Simulation summary

| Compound | Space group | Case | Functional | Remark | Result |
|---|---|---|---|---|---|
| cubic CaTiO3 | Pm-3m | - | r2SCAN | - | shortest Ti–O bond length 1.93 Å; shortest Ca–O bond length 2.72 Å |
| β-silicon nitride | - | Zrᵢ migration, q = +2, unpaired electrons: 2 | RPA+ on r²SCAN's orbitals | this method missed its lab check | E_mig for diffusion along [0 0 1] 0.69 eV |